First-principles data

F-43m GaAs(110) on F-43m BeTe(110) was studied in HSE06 (remark: this method missed its lab check), where its conduction band offset Ec(film) − Ec(substrate) equals -0.86 eV.
F-43m cadmium selenide (110)/F-43m gallium antimonide (110) was studied in r²SCAN+rVV10 (remark: this method missed its lab check), where its conduction band offset Ec(film) − Ec(substrate) equals -0.70 eV.
F-43m indium phosphide (110)/I-42d copper aluminum ditelluride (110) was studied in r²SCAN+rVV10 with dielectric-dependent hybrid r²SCAN band edges (remark: this method missed its lab check), where its conduction band offset Ec(film) − Ec(substrate) equals -1.19 eV.
F-43m beryllium telluride (110)/I-42d copper aluminum diselenide (110) was studied in r²SCAN+rVV10 with HSE06 band edges (remark: this method missed its lab check), where its conduction band offset Ec(film) − Ec(substrate) equals 0.64 eV.